Crystal	Space group	System	Method	Seebeck coefficient without doping at 600 K [μV/K]
Na2ZnPbSn4	P1	temperature: 600, bands: hse06	Boltzmann transport at a constant relaxation time (r2SCAN's bands fitted to HSE06's, with spin-orbit coupling)	-10